{"compound": "In₄BSb₅", "space_group": "R3̄m, no. 166", "method": "PBEsol", "volume [Å³ per atom]": 24.9}